First-principles data

Q: What does r2SCAN ΔSCF on r2SCAN+rVV10 geometries give for a Mo atom (in F4Mo; bonded to 4 F, and to 2 O of the surface) of reacted MoF6 (split into F4Mo (on Mo and O) and 2 × F (on Mo)) on Mo(110), with half a layer of O in threefold hollows (2×1) (coverage 0.89 per nm²) (remark: its lab check passed, but had no case like this; other products may be lower; less sure for a transition metal in a compound)?
A: The Mo 3d5/2 binding energy (referenced to the Fermi level, calibrated to one measured line) is 230.63 eV, the XPS chemical shift of Mo 3d5/2 from the substrate component is 2.73 eV, the initial-state contribution to the Mo 3d5/2 core-level shift relative to the substrate peak is 3.18 eV and the final-state contribution to the Mo 3d5/2 core-level shift relative to the substrate peak is -0.45 eV.